{"formula": "3C-GaP", "case": "oxygen replacing phosphorus paired with silicon replacing gallium, charge -1, spin 1/2, about C1 symmetry, nucleus: O with 1 Si at 1.60 Å and 1 Ga at 1.94 Å, part of the defect, 2.87 Å from the atom with the most spin", "xc": "DD-PBE0 on HSE06 geometries", "remark": "this charge is never the stable one", "quadrupolar coupling constant χ of oxygen-17 [MHz]": -6.04, "atomic spin population (Voronoi partitioning) [electrons]": 0.031}
{"formula": "Rh", "sg": "Fm-3m", "case": "solute Cu on the (111) surface, unreconstructed stepped (332) surface, 12.3 Å wide terraces, close-packed B steps with triangular microfacets, one first-layer Rh at the terrace center replaced by Cu every 8.0 Å parallel to the step", "xc": "PBEsol", "height h above the ideal (unrelaxed) terrace [Å]": -0.01, "d_min(Cu-Rh) [Å]": 2.65}
{"formula": "InGaZnO4 in a low-density amorphous state at 4.75 g/cm³", "case": "O atom (neighbours Ga at 1.82 Å (which has 4 O), Zn at 1.98 Å (4 O), In at 2.15 Å (3 O); 3.28 Å from the defect) at an O vacancy holding one H (charge 0; as H on metal; the missing O was bonded to 1 Ga and 2 Zn; nearest metals Ga at 1.7 Å, Zn at 2.8 Å, Zn at 2.8 Å, In at 3.0 Å and In at 3.6 Å)", "xc": "HSE06 on r2SCAN geometries", "remark": "not checked against measurements; a learned potential made the glass; this form is never the stable one in HSE06", "¹⁷O isotropic hyperfine coupling constant [MHz]": -62.1, "smallest-magnitude principal value of the ¹⁷O hyperfine tensor [MHz]": -46.9, "intermediate-magnitude ¹⁷O A-tensor principal component [MHz]": -47.2, "largest-magnitude ¹⁷O A-tensor principal component [MHz]": -92.2}
{"formula": "InAl3P4", "sg": "P-43m", "case": "interstitial titanium, ordered alloy", "xc": "r2SCAN with HSE06 band edges", "remark": "a lower state may be missing; less sure for a partly filled d or f shell; a charge may not be stable; the host's gap may be too narrow", "(1+/1-) level relative to the valence band maximum [eV]": 2.36, "(1+/1-) level's depth below the conduction band minimum [eV]": 0.05}